First-principles data

## t-aluminium fluoride, F_i center
r2SCAN with HSE06 band edges results
charge-state transition level (1+/0) referenced to the VBM: 1.38 eV
charge-state transition level (1+/0) under the CBM: 8.64 eV
charge-state transition level (0/1-) referenced to the VBM: 3.78 eV
charge-state transition level (0/1-) under the CBM: 6.24 eV